Simulation summary

r2SCAN meta-GGA gives ZrPtSn (F-43m) a volume of 21.6 Å³ per atom.
r²SCAN+U gives Ni(BF4)F (P4/n) a net magnetic moment of 0.00 μB per atom.